Calculated properties

With transition-state theory on r²SCAN+rVV10, we obtain for the reaction SiH4(g) → SiH3* + H* (dissociative adsorption) at two neighbouring rebonded atoms at a step's foot (bare Si and bare Si) on bare Si(001)-(2×1) surface with rebonded SB steps (surface cell area 4.73 nm²) (remark: this method missed its lab check on barriers; the steps were kept buckled, though a level form with spins is lower in some methods) a common logarithm of the barrier-crossing frequency per free site, in s⁻¹, from the gas at 1 Torr and 400 °C of 4.7, a common logarithm of the barrier-crossing frequency per free site, in s⁻¹, from the gas at 1 Torr and 600 °C of 4.4, a common logarithm of the barrier-crossing frequency per free site, in s⁻¹, from the gas at 1 Torr and 800 °C of 4.2, a common logarithm of the barrier-crossing frequency per free site, in s⁻¹, from the gas at 1 Torr and 1000 °C of 4.1, a lg(k/s⁻¹), adsorbed state → TS, at 400 °C of 10.8 and a lg(k/s⁻¹), adsorbed state → TS, at 600 °C of 11.0.